r2SCAN+D3(BJ)-ATM gives the neutral oxygen self-interstitial (O_i) in Sr3Zr2RuO9 (space group P4/mmm) (30-atom cell) a density of states within about 0.4 eV of the Fermi level of 0.143 states/eV per atom, a spin polarisation near the Fermi level of -83.50 %, a net spin moment of the cell of 6.093 μB and a largest spin moment on one atom of 1.261 μB.
HSE06 gives a tantalum atom occupying a vanadium lattice site (Ta_V) in MgV2O4 (space group I41/amd) (1 in 8) (remark: doubtful: the run may have ended in a false, metastable or unconverged electronic or spin state) a density of states within about 0.4 eV of the Fermi level of 0.081 states/eV per atom and a spin polarisation near the Fermi level of 67.76 %.
r2SCAN gives a cobalt atom occupying an iridium lattice site (Co_Ir) (site 2 of 3) in Y2FeIr4P3 (space group C222) (1 in 12) a density of states within about 0.4 eV of the Fermi level of 0.339 states/eV per atom, a spin polarisation near the Fermi level of 3.83 %, a net spin moment of the cell of 8.26 μB and a largest spin moment on one atom of 2.763 μB.
r2SCAN+rVV10 predicts that Al substituting for Fe (site 1 of 2) in Fe4CoNi15 (space group P4/mmm) (25% Al) has a density of states within about 0.4 eV of the Fermi level of 0.663 states/eV per atom, a spin polarisation near the Fermi level of -56.92 %, a net spin moment of the cell of 20.89 μB and a largest spin moment on one atom of 3.212 μB.
r2SCAN predicts that neutral interstitial carbon (C_i) in YMnCrSi2 (space group I-4m2) (25-atom cell) has a density of states within about 0.4 eV of the Fermi level of 0.449 states/eV per atom, a spin polarisation near the Fermi level of 3.60 %, a net spin moment of the cell of 3.632 μB and a largest spin moment on one atom of 3.463 μB.
PBEsol gives Mn substituting for Hf in Hf2Ta3Nb3C8 (space group C2/m) (1 in 4) a density of states within about 0.4 eV of the Fermi level of 0.370 states/eV per atom, a spin polarisation near the Fermi level of 4.17 %, a net spin moment of the cell of 1.704 μB and a largest spin moment on one atom of 1.984 μB.
r2SCAN+D3(BJ) gives a neutral S vacancy (site 3 of 6) in MoVS3Se (space group P3m1) (36-atom cell) a density of states within about 0.4 eV of the Fermi level of 0.196 states/eV per atom, a spin polarisation near the Fermi level of 6.37 %, a net spin moment of the cell of 7.734 μB and a largest spin moment on one atom of 1.607 μB.
rVV10 gives VSn2PtSe8 (space group P2/m) a density of states within about 0.4 eV of the Fermi level of 0.479 states/eV per atom, a spin polarisation near the Fermi level of 40.30 % and a largest spin moment on one atom of 1.394 μB.
PBEsol predicts that a substitutional zirconium dopant (Zr_Pa) in bct Pa (1 in 32) has a density of states within about 0.4 eV of the Fermi level of 2.280 states/eV per atom.
r2SCAN+rVV10 gives an indium atom occupying a tantalum lattice site (In_Ta) in TaS2 (space group R-3m) (25% In) a density of states within about 0.4 eV of the Fermi level of 0.338 states/eV per atom.
r2SCAN gives an iridium atom occupying a platinum lattice site (Ir_Pt) in cubic Laves phase EuPt2 (1 in 16) (remark: doubtful) a density of states within about 0.4 eV of the Fermi level of 2.336 states/eV per atom.
HSE06 gives a neutral vacant nitrogen site (Va_N) in Ni6In2N (space group Fm-3m) (36-atom cell) (remark: doubtful: the average over energy may be far from the value at the Fermi level itself, and can even change the other way) a density of states within about 0.4 eV of the Fermi level of 0.366 states/eV per atom.
LDA gives AgS2 (space group Fmmm) a density of states within about 0.4 eV of the Fermi level of 0.168 states/eV per atom.
HSE06 predicts that neutral interstitial argon (Ar_i) in ZnNbF6 (space group P312) (24-atom cell) (remark: doubtful: the run may have ended in a false, metastable or unconverged electronic or spin state) has a density of states within about 0.4 eV of the Fermi level of 0.283 states/eV per atom.
BEEF-vdW gives YB4 (space group P4/mbm) a density of states within about 0.4 eV of the Fermi level of 0.118 states/eV per atom.
WC predicts that alpha-FeSi2 has a density of states within about 0.4 eV of the Fermi level of 0.416 states/eV per atom.
PBEsol gives a carbon atom occupying a nitrogen lattice site (C_N) (site 2 of 2) in B5N4P (space group Imm2) (1 in 20) a density of states within about 0.4 eV of the Fermi level of 0.029 states/eV per atom.
BEEF-vdW predicts that Mn2Co3CuNi2 (space group Fmmm) has a density of states within about 0.4 eV of the Fermi level of 1.216 states/eV per atom, a spin polarisation near the Fermi level of -32.31 % and a largest spin moment on one atom of 3.241 μB.
HSE06 gives Mg14InGa (space group P4/mmm) (remark: doubtful) a density of states within about 0.4 eV of the Fermi level of 0.329 states/eV per atom.
r2SCAN+D3(BJ)+SOC gives a neutral silver-on-platinum antisite (Ag_Pt) in LaPt2Ag3 (space group P6/mmm) (36-atom cell) a density of states within about 0.4 eV of the Fermi level of 0.370 states/eV per atom.
PBEsol gives Ag3SiTe4 (space group Pmn21) a density of states within about 0.4 eV of the Fermi level of 0.485 states/eV per atom.
LDA gives the neutral aluminum self-interstitial (Al_i) in Ir2Al3 (space group P-3m1) (45-atom cell) a density of states within about 0.4 eV of the Fermi level of 0.468 states/eV per atom.
HSE06 predicts that a neutral vacant oxygen site (Va_O) (3-fold site) in SiBi3O7 (space group P63) (44-atom cell) has a density of states within about 0.4 eV of the Fermi level of 0.261 states/eV per atom.
LDA gives a neutral vacant uranium site (Va_U) in UPdSn (space group P63/mmc) (36-atom cell) a density of states within about 0.4 eV of the Fermi level of 1.632 states/eV per atom, a spin polarisation near the Fermi level of 42.02 %, a net spin moment of the cell of 26.26 μB and a largest spin moment on one atom of 2.081 μB.
r2SCAN-L predicts that a gold atom occupying a ruthenium lattice site (Au_Ru) (next to 3 Ir and 9 Ru) in Ru3Ir (space group P-6m2) (1 in 27) has a density of states within about 0.4 eV of the Fermi level of 0.898 states/eV per atom.
PBEsol predicts that Cu substituting for Zn in La6CoZn2 (space group P-62m) (1 in 6) has a density of states within about 0.4 eV of the Fermi level of 1.165 states/eV per atom.
PBEsol predicts that a zinc atom occupying a gold lattice site (Zn_Au) (11-fold site) in MgAu7Al2 (space group Fmmm) (1 in 21) has a density of states within about 0.4 eV of the Fermi level of 0.285 states/eV per atom.
BEEF-vdW predicts that Zr3PdNiCuAl3 (space group P-6) has a density of states within about 0.4 eV of the Fermi level of 0.675 states/eV per atom.
AM05 predicts that a neutral P-on-Pd antisite in BaPdCu5P2 (space group P4/mmm) (36-atom cell) has a density of states within about 0.4 eV of the Fermi level of 0.397 states/eV per atom.
PBEsol gives a manganese atom occupying a nickel lattice site (Mn_Ni) (site 2 of 7) in PtNi7Ge5Si3 (space group Pm) (1 in 14) a density of states within about 0.4 eV of the Fermi level of 0.336 states/eV per atom, a spin polarisation near the Fermi level of -9.29 %, a net spin moment of the cell of 1.052 μB and a largest spin moment on one atom of 1.182 μB.
rev-vdW-DF2 gives HfZr2Se3Te3 (space group P3m1) a density of states within about 0.4 eV of the Fermi level of 0.254 states/eV per atom.
N12 predicts that Fe substituting for Ni in CaNi2Zn3 (space group P6/mmm) (1 in 12) (remark: doubtful) has a density of states within about 0.4 eV of the Fermi level of 0.497 states/eV per atom.